compound	system	theory	remark	result
GaAs	O_As–N_As complex, charge +1, Cs symmetry, local vibrational mode: the highest of 6, mainly a stretch of Ga-N	RPBE at r2SCAN's lattice	-	harmonic vibrational frequency (64-site supercell, single k-point) 493 cm^-1
P_Ru in a-Ru72B28	mean value over the sites sampled	PBEsol on r2SCAN geometries	not checked against measurements; a learned potential made the glass	energy of substitution with P and Ru chemical potentials taken from the bulk elements -0.52 eV
4H-SiC	Ge_Si–F_C complex, 4H polytype, charge 0, spin 1/2, on the hexagonal site of Si and the quasi-cubic site of C, about C1 symmetry, nucleus: Si with 3 C at 1.83 to 1.85 Å and 1 Si at 2.65 Å, with the most spin	PBEsol on HSE06 geometries	the isotropic part lacks core polarization	²⁹Si a_iso -86.6 MHz; b(²⁹Si) (A∥ = a + 2b) -46.0 MHz
amorphous indium-gallium oxide (1:2 In:Ga)	O atom (bonded to 2 In and 2 Ga at 1.93 to 2.25 Å), undefected host, quenched structure no. 6	r2SCAN meta-GGA	such values missed their lab check; a learned potential made the glass	¹⁷O quadrupolar coupling constant C_Q 3.07 MHz; EFG asymmetry parameter η 0.68
clean p(2×2)-reconstructed Si0.5Ge0.5(100) surface with asymmetric dimers	C atom (bonded to 3 H and Si; one of 6 alike) of intact adsorbed SiMe3(NHSiMe3), adsorbed at a surface density of 0.82 × 10¹⁴ per cm²	HSE06 ΔSCF on r2SCAN+rVV10 geometries	not checked against measurements; one random arrangement of the alloy	core-level C 1s binding-energy shift (relative to C bonded to 3 H and Si in gaseous SiMe3(NHSiMe3)) 0.11 eV
ZnS (wurtzite), Ca content 33.3% of cation sites	zero external stress, random alloy modelled by one Zn32Ca16S48 SQS	r2SCAN+rVV10	not checked against measurements	k_t² 15.9 %
bare cubic TaN(100), distorted	surface Ta atom (bonded to 5 N, and to Cl and Ti of the adsorbate; 0.5 Å below the adsorbate-free surface's top heavy atom; one of 2 alike) beside intact adsorbed TiCl4, coverage 0.65 per nm²	RPBE ΔSCF on r2SCAN+rVV10 geometries	its lab check passed, but had no case like this; the thin slab distorts; the surface is metastable, as it has a lower form; the slab is probably too thin, so it may be 0.4 eV off	Ta 4f7/2 BE shift from the substrate signal -0.16 eV
Al(acac) adsorbed on Al/Cu-terminated θ-CuAl2(101)	acac: acetylacetonate	r2SCAN+rVV10//rev-vdW-DF2	the same calculation in rev-vdW-DF2 missed its lab check	formation energy (reference phases: Al(s), CH4(g), H2O(g), H2(g)) 3.72 eV